DFT results

HSE06 run on HfO2 (Pca21), Mg on Hf's site next to Mg on Hf's site, charge -1, spin 1/2, about C1 symmetry, nucleus: O with 1 O at 1.33 Å, 2 Mg at 2.25 to 2.30 Å and 1 Hf at 2.50 Å, 1.33 Å from the atom with the most spin (remark: this charge is never the stable one; the electron may be partly the host's own) finished: ¹⁷O isotropic hyperfine coupling constant = -31.9 MHz, A_dip(¹⁷O) (A∥ = A_iso + 2A_dip) = -75.2 MHz, spin density integrated over the atom's Voronoi cell = 0.424 electrons, net s-electron spin within the atom's projector augmented-wave sphere = 0.007 electrons, Np↑ − Np↓ in the atom's PAW sphere = 0.349 electrons
PBEsol on HSE06 geometries run on HfZrO₄ (hafnium zirconate) (Pc), Sc–Sc defect pair (Sc_Hf–Sc_Hf), polar orthorhombic phase, Hf and Zr in alternate (001) planes, charge -1, spin 1/2, about C1 symmetry, nucleus: O with 1 Sc at 2.06 Å, 1 Zr at 2.11 Å and 1 Hf at 2.16 Å, 2.63 Å from the atom with the most spin (remark: this charge is never the stable one) finished: ¹⁷O isotropic hyperfine coupling constant = -9.98 MHz, A_dip(¹⁷O) (A∥ = A_iso + 2A_dip) = -19.0 MHz, ¹⁷O quadrupolar coupling constant CQ = 1.69 MHz, spin density integrated over the atom's Voronoi cell = 0.123 electrons
r²SCAN on HSE06 geometries run on monoclinic ZrO2 (P21/c), Pd on Zr's site, charge -1, spin 1/2, about C1 symmetry, nucleus: O with 1 Pd at 1.97 Å and 2 Zr at 2.06 to 2.09 Å, 1.97 Å from the atom with the most spin (remark: in a test radical the isotropic part was over 25% off the all-electron value) finished: ¹⁷O isotropic hyperfine coupling constant = -11.0 MHz, A_dip(¹⁷O) (A∥ = A_iso + 2A_dip) = -3.30 MHz
HSE06 run on alpha-Al2O3 (R-3c), Ga on Al's site next to a vacancy of Al, charge -1, spin 1, about C1 symmetry, nucleus: O with 4 Al at 1.86 to 2.04 Å, 9.21 Å from the atom with the most spin finished: ¹⁷O isotropic hyperfine coupling constant = -8.94 MHz, A_dip(¹⁷O) (A∥ = A_iso + 2A_dip) = -9.84 MHz, ¹⁷O quadrupolar coupling constant CQ = -0.97 MHz, ηQ = 0.86, spin density integrated over the atom's Voronoi cell = 0.111 electrons, net s-electron spin within the atom's projector augmented-wave sphere = 0.003 electrons